Formula  System  Theory  Remark  C 1s BE shift with respect to C attached to 3 H and one N in gas-phase tetrakis(ethylmethylamino)hafnium [eV]  C 1s binding energy shift excluding final-state screening, with respect to C bonded to 3 H and N in gas-phase TEMAHf [eV]  Final-state contribution to the C 1s core-level shift relative to C bonded to 3 H and N in gas-phase Hf(NEtMe)4 [eV]
SiO2(101) (α-cristobalite, single SiOH: 4.9 nm⁻²)  C atom (in C9H23HfN2O; bonded to 3 H and N; 3.0 Å above the adsorbate-free surface's top heavy atom) of the adsorbed product of the step O-Hf(NEtMe)3* + iPrOH → O-Hf(NEtMe)2(OiPr)* + HNEtMe (earlier: Hf(NEtMe)4 binds at O-H and loses NEtMe as HNEtMe), surface coverage 0.61 nm⁻²  r2SCAN ΔSCF on r2SCAN+rVV10 geometries  not checked against measurements; the product may have lower forms  0.27  0.69  -0.42